Calculated properties

IrLa2O6 (P21/c) by r²SCAN (on a learned potential's structures, which DFT didn't relax again where its forces were small, with any size correction from that potential's own relaxations) (remark: here with no correction for the supercell's size) → oxygen vacancy migration energy for three-dimensional diffusion 1.92 eV
SnCo24Fe7 (Pm-3m) by r2SCAN meta-GGA → net magnetic moment μ 1.93 Bohr magnetons per atom
chalcopyrite SnZnP2 (I-42d) by DD-RSH-CAM with spin-orbit coupling → computed energy band gap 1.72 eV [measured: band gap = 1.45 eV (298 K)]
Sr3B2S6 (C2/c) by r²SCAN+rVV10 → formation energy from the elements -1.63 eV per atom
Zn2Au4La (I4/mmm) by r2SCAN meta-GGA → density ρ 13.19 g/cm^3, energy above the convex hull of competing phases -5 meV atom⁻¹, crystal binding energy relative to isolated atoms 3.51 eV per atom, total DOS at the Fermi energy 0.41 per eV per atom
Nd2Te5 (Cmcm) by r²SCAN+rVV10 → formation energy from the elements -1.31 eV per atom
Co7Fe3 (C2/m), (010) slab by r2SCAN meta-GGA → r2SCAN-calculated oxygen adsorption energy ΔE_O -0.806 eV
Ga6Sr5O14 (Cmc21) by HSE06 hybrid DFT → net magnetic moment μ 0.00 Bohr magnetons per atom
CsCl-type CsF by r2SCAN meta-GGA → net magnetic moment μ 0.00 Bohr magnetons per atom
dolomite-type SrSnB2O6 by r²SCAN+rVV10 → density ρ 4.56 g/cm^3, energy above the convex hull of competing phases -12 meV atom⁻¹, crystal binding energy relative to isolated atoms 6.15 eV per atom
SrLaCu4 (Immm) by r2SCAN meta-GGA → average energy of a set of vacancies 1.18 eV
lautite (CuAsS) by r2SCAN meta-GGA → rigidity modulus 34 GPa, Young's modulus 90 GPa
CuYSb2 (P4/nmm) by r²SCAN+rVV10 → volume 22.5 Å^3/atom
Cu5Ge2Se7 (C2), (001) slab by r2SCAN meta-GGA → surface formation energy 0.46 J/m²
alpha-NbO2 (I41/a), interstitial C by r2SCAN meta-GGA → ΔM_tot of the cell on adding one C atom 0.00 μB
ZrCa2O4 (P4122) by RPBE (remark: +0.17 eV on another face) → RPBE adsorption energy of H 0.60 eV
Ga3RhY3 (Cmcm) by r2SCAN meta-GGA → formation energy from the elements -0.76 eV per atom
La3Sb5O12 (I-43m) by HSE06 hybrid DFT → formation energy from the elements -2.23 eV per atom
CoGeTe (Pbca) by r2SCAN meta-GGA → K0 111 GPa
Au6PtBa12 (Im-3), (321) slab by r2SCAN meta-GGA (remark: perhaps lowered by a distortion) → surface formation energy 0.31 J/m²
Ni7VSi16 (Fm-3m), dilute V solute by r2SCAN meta-GGA (remark: with the V on Si) → impurity solution enthalpy -0.16 eV, enthalpy of solution of the dopant at saturation 1.02 eV, dopant relaxation volume 0.9 Å³, Eb (solute–vacancy) -0.56 eV
Ba3Si6O12N2 (P-3) by r2SCAN meta-GGA → net magnetic moment μ 0.00 Bohr magnetons per atom
Sr3Zr2O7 (I4/mmm), start: r²SCAN, carriers: electrons by G₀W₀@r²SCAN → minimum eigenvalue of the G0W0 electron effective mass tensor 0.36 m0, largest principal electron effective mass (G₀W₀) 33.41 m0, assured conduction-band density of states effective mass in the G0W0 approximation 1.01 m0, G₀W₀ conduction-band complexity factor 2.6, assured electron complexity factor (G0W0) 2.6
Ir3Mn (P63/mmc) by r2SCAN meta-GGA → volume 13.9 Å^3/atom
TiCrSbO6 (P42nm) by r²SCAN+U → net magnetic moment μ 0.00 Bohr magnetons per atom
La3IrGe2 (Pnma), (201) surface by DFT (PBEsol) → work function Φ 3.26 eV
sulvanite-type NbCu3S4 by B3LYP → formation energy from the elements -0.81 eV per atom
LaSeS5 (P1) by r²SCAN+rVV10 → rigidity modulus 9 GPa, Young's modulus 24 GPa
tetragonal IrTi, (212) slab by r2SCAN meta-GGA → surface formation energy 2.18 J/m²
Au6InAl2 (C2/c) by r²SCAN+rVV10 → density ρ 13.83 g/cm^3, energy above the convex hull of competing phases 34 meV atom⁻¹, crystal binding energy relative to isolated atoms 3.91 eV per atom, total DOS at the Fermi energy 0.27 per eV per atom
HfIn4Se8 (R3m) by derived from HSE06, and from the study of doping limits (r²SCAN+rVV10, against HSE06's band edges) → width of the Fermi-level window between the doping limits 0.78 eV
argyrodite Cu7PS6 (P213) by a calculation of effective masses (r²SCAN on HSE06's structure, without spin-orbit coupling) → m*_DOS,e 0.68 m0, hole density-of-states effective mass 10.42 m0, avg. mh* 5.58 m0, minimum energy separation to the next conduction band for states near the CBM 0.50 eV, minimum directional electron effective mass 0.71 m0, effective electron mass mn* in the direction of largest mass 0.71 m0